First-principles data

tetragonal GeS₂ (#122), lattice fixed to that of SiS₂ by GLLB-SC => calculated band gap 3.93 eV; vs experiment: unstrained GeS2 (amorphous): optical gap = 3.15 eV
Rb₃VO₄ (#121) by PBEsol (remark: without LO-TO splitting) => highest-frequency Γ mode without LO–TO splitting 810 cm⁻¹